DFT results

Calculations on a (100)-oriented CrWSi4 surface in C2/m (slab thickness = 3.8 Å) with SevenNet-l3i5 (machine-learned potential) yield an E_surf of 1.2 J m⁻².
With r2SCAN+rVV10, we obtain for a (001)-oriented MnLaSi2 surface in Cmcm (slab thickness = 6.0 Å) an electron work function of 3.5 eV.
With DFT-PBE, we obtain for Nb substituting for Zr in Hf2Zr2C3N in C2/m (under +0.8% of biaxial strain in the (10-10) plane (on the ordered crystal's own axes), 25% Nb) a lattice constant a of 5.630 Å, a lattice parameter b of 3.320 Å, a c-axis lattice parameter of 10.97 Å, an average distance from the impurity site to the 6 nearest atoms of 2.291 Å and a ΔV_atom/V_atom of -0.892 %.
Calculations on an Al-for-Hf substitution (Al_Hf) (site 1 of 2) in HfSeS in P3m1 (on 1 of 8 sublattice sites) with DFT-r2SCAN (remark: doubtful: it includes the strain energy of another functional's geometry) yield a substitution energy of 3.3 eV.
With MACE-MPA-0 (machine-learned potential), we obtain for Zn4TeSe2O in P-42m a polycrystalline transverse sound velocity of 1.872 km s⁻¹ and a Debye temperature (elastic) of 226.4 K.
Calculations on a (010)-oriented Au2O3 surface in Fdd2 (slab thickness = 6.5 Å) with PW91 yield an ionization energy of 6.5 eV.
Experiment gives Si (Fd-3m) a longitudinal speed of sound of 8.95 km/s (298 K, isotropic average from elastic moduli), a transverse speed of sound of 5.39 km/s (single crystal) and a Debye temperature of 625 K (diamond type). Calculations on diamond cubic Si with MACE-MPA-0 (machine-learned potential) yield a longitudinal wave speed cL in a polycrystal of 8.156 km s⁻¹, a polycrystalline transverse sound velocity of 4.639 km s⁻¹ and a Debye temperature (elastic) of 561.7 K.
Calculations on a Sb-for-Pd substitution (Sb_Pd) in PdCdLi2 in Fm-3m (on 1 of 8 sublattice sites) with PET-OMat-S (machine-learned potential) yield a substitution energy of 0.0 eV.